Calculated properties

r2SCAN+rVV10 run on isolated Co adatom on strained Au(111) (in-plane εxx = εyy = −1.5%) (remark: not checked against measurements) finished: hopping barrier along the easiest diffusion direction = 0.092 eV